monoclinic HfO2 (space group P21/c), Sn on Hf's site next to interstitial Li, charge 0, spin 1/2, about C1 symmetry, nucleus: Hf with 7 O at 2.03 to 2.27 Å, 3.94 Å from the atom with the most spin by DD-PBE0 on HSE06 geometries (remark: this charge is never the stable one) -> integrated spin magnetization in the atom's Voronoi volume 0.012 electrons